Computed values

Formula & Case & measured & Theory & Calculated E$_g$ [eV] \\
\hline
cubic perovskite strontium titanium trioxide & on the lattice of SrNbO3 & unstrained SrTiO3 (cubic perovskite, Pm-3m): band gap = 3.25 eV & revPBE & 1.76 \\